| Formula | Case | Theory | Remark | Shortest Co-O distance to the leaving ligand in the reactant [Å] | Longest Co-O distance to the leaving ligand in the reactant [Å] | Total Wiberg-Mayer bond order to the leaving ligand | Bader charge on the leaving ligand in the reactant [e] | Electronic dissociation energy to unrelaxed fragments [kJ/mol] |
|---|---|---|---|---|---|---|---|---|
| gas-phase reaction Co(acac)(C4H6) → Co(C4H6) + acac | C4H6: butadiene, acac: acetylacetonato | PBE0-D3(BJ) | a ground state's spin is unsure | 1.887 | 1.982 | 0.60 | -0.72 | 502 |